Q: What does PBEsol give for Al<sub>2</sub>InLaO<sub>6</sub> (R32) (remark: doubtful)?
A: The reciprocal of the direction-averaged inverse hole effective mass is 1.711 m₀.

Q: What does LDA give for PdPtSi<sub>2</sub> (P4mm) (+1% uniaxial strain parallel to [100])?
A: The electronic density of states near the Fermi level (within about 0.2 eV) is 0.196 states/eV per atom and the Fermi velocity averaged over the Fermi surface is 7.246 10⁵ m/s.

Task: estimate the PET-OMAD-S+D3(BJ) (machine-learned potential) result for C<sub>8</sub>H<sub>12</sub>P<sub>4</sub> (P-1) (at a pressure of 3 GPa).
Answer: volume per atom 9.2 A^3/atom

Task: estimate the PBEsol result for Sn2Hg2SeTe3 (I4/mmm).
Answer: formation energy per atom -0.20 eV atom⁻¹

Q: What does r2SCAN give for CCr<sub>2</sub> (Fddd) (-4.5% biaxial strain parallel to (001)) (remark: doubtful)?
A: The ΔE vs. the undeformed cell is 81.93 meV/atom.

Q: What does optB88-vdW give for ordered Hg<sub>0.75</sub>Zn<sub>0.25</sub>Se<sub>0.5</sub>Te<sub>0.5</sub> (R3m)?
A: The theoretical bandgap is 0.00 eV.

Q: What does HSE06 give for CuRuSrZn (R3m)?
A: The formation energy per atom is 0.07 eV atom⁻¹.

Q: What does optB86b-vdW give for CaC2 (P-1)?
A: The electron effective mass m* is 0.44 m₀.

Task: estimate the r2SCAN result for AgCoF4 (Cmmm).
Answer: theoretical bandgap 0.37 eV

Q: What does PET-OMat-S (machine-learned potential) give for AlNb<sub>2</sub>Ti (P4<sub>2</sub>/mmc)?
A: The volume per atom is 17.4 A^3/atom.

Q: What does rSCAN give for HfSi (F-43m)?
A: The theoretical lowest direct band-gap energy E<sub>dir</sub> is 0.308 eV.

Q: What does HSE06 give for Fe<sub>5</sub>Ga<sub>4</sub>Mn (P4/mmm) (strained +1.12% in shear between [100] and [001]) (remark: doubtful: it relaxed to a cell whose proportions differ from the given one's by over 8%)?
A: The total magnetic moment per atom is 1.81 μB per atom.

Q: What does PBEsol give for AuBr<sub>2</sub>Cs (P4/nmm) (remark: doubtful)?
A: The volume per atom is 33.7 A^3/atom.

Task: estimate the HSEsol result for O<sub>4</sub>Rb<sub>3</sub>Re (Imm2) (remark: doubtful).
Answer: reciprocal of the direction-averaged inverse hole effective mass 3.755 m₀

Task: estimate the SevenNet-l3i5+D3(BJ) (machine-learned potential) result for ScGaAl2O6 (P-3m1).
Answer: isotropic shear modulus μ (Hill approximation) 96.26 GPa, E<sub>VRH</sub> 250.2 GPa, second-order elastic constant C<sub>11</sub> 332.1 GPa, second-order elastic constant C<sub>12</sub> 183.0 GPa, second-order elastic constant C<sub>13</sub> 130.7 GPa and second-order elastic constant C<sub>33</sub> 327.3 GPa

Q: What does PET-OMAD-S (machine-learned potential) give for La2Pd4GaAl3 (P-4m2) (-2.4% uniaxial strain along [001])?
A: The volume per atom is 19.2 A^3/atom.

Q: What does r2SCAN give for HfZrMo4O16 (C2) (+0.5% biaxial strain in the (001) plane) (remark: doubtful)?
A: The reciprocal of the direction-averaged inverse hole effective mass is 2.075 m₀.

Q: What does PBEsol give for C<sub>2</sub>FeMn<sub>5</sub> (Pmn2<sub>1</sub>)?
A: The volume per atom is 8.8 A^3/atom.

Q: What does vdW-DF2 give for Fe<sub>3</sub>OPt (Pm-3m) (magnetic moments in a 120° arrangement)?
A: The electronic density of states near the Fermi level (within about 0.2 eV) is 1.480 states/eV per atom, the largest single-site spin moment (m<sub>max</sub>) is 2.559 μB and the relative energy ΔE (FM start = 0) is 203.7 meV per Fe atom.

Task: estimate the PBEsol result for B<sub>2</sub>GaLaO<sub>6</sub> (R-3) (remark: doubtful).
Answer: reciprocal of the direction-averaged inverse hole effective mass 3.225 m₀

Task: estimate the GLLB-SC result for ordered In<sub>0.3</sub>Ga<sub>0.1</sub>Al<sub>0.6</sub>As<sub>0.6</sub>Sb<sub>0.4</sub> (C2) (+2% uniaxial strain parallel to [100]).
Answer: theoretical bandgap 1.32 eV

Q: What does PET-OMat-S (machine-learned potential) give for CoGe<sub>2</sub>Ni<sub>3</sub> (P3m1)?
A: The volume per atom is 11.8 A^3/atom.

Q: What does r2SCAN give for Ta2Zn (Fmmm) (+2% uniaxial strain along [010], other dimensions held)?
A: The theoretical bandgap is 0.00 eV.

Q: What does r2SCAN+D3(BJ) give for Ge2S2TeSe (Pmc21)?
A: The volume per atom is 22.9 A^3/atom.

Task: estimate the r2SCAN result for CaCoRuGe2 (C2).
Answer: formation energy per atom -0.49 eV atom⁻¹

Q: What does DD-RSH-CAM give for ordered MgGa<sub>0.5</sub>Al<sub>1.5</sub>O<sub>4</sub> (R3m) (+1.2% biaxial strain parallel to (10-10))?
A: The theoretical bandgap is 7.22 eV.

Task: estimate the r2SCAN result for O<sub>4</sub>SnV (I4<sub>1</sub>md) (all spins aligned parallel).
Answer: largest single-site spin moment (m<sub>max</sub>) 1.022 μB

Task: estimate the PBEsol result for NVZr<sub>3</sub> (C2/m).
Answer: volume per atom 17.2 A^3/atom

Task: estimate the LDA result for trigonal BaSi2 (P-3m1) (-3% uniaxial strain along [1-100], other dimensions held).
Answer: electronic density of states near the Fermi level (within about 0.2 eV) 0.348 states/eV per atom, Fermi velocity averaged over the Fermi surface 6.095 10⁵ m/s, ΔE vs. the undeformed cell 9.167 meV/atom and tension-positive uniaxial stress -4.237 GPa

Task: estimate the TASK result for Cs2PdF3Br (Amm2).
Answer: theoretical lowest direct band-gap energy E<sub>dir</sub> 2.307 eV

Task: estimate the HSE06 result for AsIrLaPRu (C222).
Answer: electronic density of states near the Fermi level (within about 0.4 eV) 0.343 states/eV per atom

Q: What does r2SCAN give for Ca<sub>2</sub>CoRuSn<sub>4</sub> (Amm2)?
A: The electronic density of states near the Fermi level (within about 0.2 eV) is 0.493 states/eV per atom.